Simulation summary

Task: estimate the r2SCAN with semicore states result for a Ga atom (bonded to 4 O at 1.83 to 1.89 Å) in a-InGaZnO (In:Ga:Zn = 4:1:1) (pristine, quenched model 5) (remark: such values missed their lab check; a learned potential made the glass; the sign means little, as η is near 1).
Answer: ⁷¹Ga quadrupole coupling C_Q (eQV_zz/h) 8.3 MHz